First-principles data

| crystal | space group | case | method | remark | result |
|---|---|---|---|---|---|
| Mo2Zn3O9 | P2_1/m | substitutional vanadium on the Mo site (site 1 of 2), on 1 of 4 sublattice sites | DFT (r2SCAN) | - | computed energy gap between occupied and unoccupied states 0.000 eV |
| LiBa2GaS4 | P21/m | As substituting for S (site 1 of 3), 1 in 16 | DFT-LDA | - | computed energy gap between occupied and unoccupied states 0.099 eV |
| Mg2C3 | C2/m | Si substituting for C (5-fold site), 1 in 36 | hybrid DFT (HSE06) | - | substitution energy E_sub 2.3 eV |
| Ge6SnSe8 | R-3 | - | HISS | - | computed smallest direct gap 1.082 eV; directional harmonic mean hole mass ⟨1/m_h*⟩⁻¹ 0.939 mₑ |
| ULi2N2 | P-3m1 | - | DFT (r2SCAN) | doubtful: it includes the strain energy of another functional's geometry | ΔH_f -1.2 eV atom⁻¹ |
| InGaBi2 | I-42d | (110) surface, 9.2 Å film | DFT (r2SCAN) | - | surface energy γ 0.4 J m⁻² |
| BiRuSb | P2_1/c | - | DFT (r2SCAN) | - | ΔH_f -0.1 eV atom⁻¹ |
| Zn4YSr3 | P4/mmm | neutral Zn vacancy (8-fold site), 32 atoms per supercell | DFT (r2SCAN) | - | average outward breathing displacement of the defect's nearest neighbours 0.026 Å; maximum host-atom displacement 0.062 Å |
| WV2TiSi2 | Pm | - | DFT (PBEsol) | - | B_0 195 GPa |
| PdLi2TeO6 | R3 | neutral Pd vacancy, 40 atoms per supercell | DFT (r2SCAN) | - | average outward breathing displacement of the defect's nearest neighbours 0.214 Å; maximum host-atom displacement 0.771 Å |
| GdNaSe2 | R-3m | - | optPBE-vdW | - | largest local magnetic moment (spin contribution) 6.752 μB |
| AlAu8 | I4/mmm | - | hybrid DFT (HSE06) | - | mean atomic volume 17 A^3/atom |
| Al5Cu(110) surface | Pmmm | 11.2-Å-thick slab | DFT (PBEsol) | - | surface energy γ 0.9 J m⁻² |
| Mo9Nb2Ta | Immm | - | PET-OMAD-S (machine-learned potential) | - | ΔH_f -0.1 eV atom⁻¹ |
| V2HfP | Cmcm | neutral P vacancy, 24 atoms per supercell | r2SCAN+SOC | - | DOS within ~0.4 eV of E_F 0.672 states/eV per atom |
| Ru2Zr3Mg | P4/mmm | - | DFT (PBEsol) | - | mean atomic volume 18 A^3/atom |